Computed values

Task: estimate the transition-state theory on r2SCAN+rVV10 result for bis(ethylcyclopentadienyl)ruthenium adsorbed on a full inhibitor layer of acetylacetone (enol) (bound by Hacac → C5H7O2* + H*; 0.7 per nm²) on a-SiO$_2$ slab with 4.1 surface OH per nm² (slab cell with a surface area of 1.45 nm²) (remark: not checked against measurements; one patch of a glass that a learned potential made; the slab has a lower form; with estimated vibrations).
Answer: Arrhenius activation energy of molecular desorption at 250 °C 0.94 eV, log10(A$_{des}$ / s⁻¹) for molecular desorption at 250 °C 18.2, log10 of the rate constant for non-dissociative desorption in s⁻¹ at 150 °C 7.0, log10 of the rate constant for non-dissociative desorption in s⁻¹ at 250 °C 9.2 and log10 of the rate constant for non-dissociative desorption in s⁻¹ at 350 °C 10.6

Q: What does transition-state theory on HSE06-D3(BJ)//r2SCAN+rVV10 give for Si3H8 adsorbed on NH$_2$/NH-terminated amorphous Si$_3$N$_4$ (4.3 NH$_2$/nm², 4.3 NH/nm²) (slab cell with a surface area of 1.16 nm²) (remark: not checked against measurements; one patch of a glass that a learned potential made; the slab has a lower form)?
A: The Arrhenius activation energy of molecular desorption at 250 °C is 0.68 eV, the log10 of the rate constant for non-dissociative desorption in s⁻¹ at 150 °C is 8.9, the log10 of the rate constant for non-dissociative desorption in s⁻¹ at 250 °C is 10.5, the log10 of the rate constant for non-dissociative desorption in s⁻¹ at 350 °C is 11.5 and the log10 of the rate constant for non-dissociative desorption in s⁻¹ at 450 °C is 12.2.

Task: estimate the transition-state theory on rev-vdW-DF2//r2SCAN+rVV10 result for MoCl5 adsorbed on a full inhibitor layer of diethyl disulfide (bound by Et2S2 → 2 C2H5S*; 2.7 per nm²), less one molecule per cell, on clean (110) surface of tungsten (slab cell with a surface area of 1.48 nm²) (remark: not checked against measurements; the inhibitors move aside, over an unknown barrier; with estimated vibrations).
Answer: Arrhenius activation energy of molecular desorption at 400 °C 6.12 eV, log10 of the rate constant for non-dissociative desorption in s⁻¹ at 250 °C -40.3, log10 of the rate constant for non-dissociative desorption in s⁻¹ at 400 °C -27.2 and log10 of the rate constant for non-dissociative desorption in s⁻¹ at 550 °C -18.8